Simulation summary

1. trigonal YOF, Nb_Y defect: HSE06 distance between Nb and its nearest neighbor O in the +2 charge state 1.87 angstrom, distance of the Nb atom from the lattice site, charge +2 0.21 angstrom, distance between Nb and its nearest neighbor O in the +1 charge state 1.95 angstrom, distance of the Nb atom from the lattice site, charge +1 0.16 angstrom, distance between Nb and its nearest neighbor O in the 0 charge state 2.16 angstrom, distance of the Nb atom from the lattice site, charge 0 0.03 angstrom
2. rhombohedral LaAlO3 (space group R-3c), Nb on Al's site: DD-RSH-CAM distance between Nb and its nearest neighbor O in the +2 charge state 1.94 angstrom, distance of the Nb atom from the lattice site, charge +2 0.00 angstrom, distance between Nb and its nearest neighbor O in the +1 charge state 1.99 angstrom, distance of the Nb atom from the lattice site, charge +1 0.00 angstrom, distance between Nb and its nearest neighbor O in the 0 charge state 2.03 angstrom, distance of the Nb atom from the lattice site, charge 0 0.00 angstrom
3. t-ZrO2, Nb_Zr defect: r²SCAN (remark: this charge state isn't settled) distance between Nb and its nearest neighbor O in the -3 charge state 2.11 angstrom, distance of the Nb atom from the lattice site, charge -3 0.45 angstrom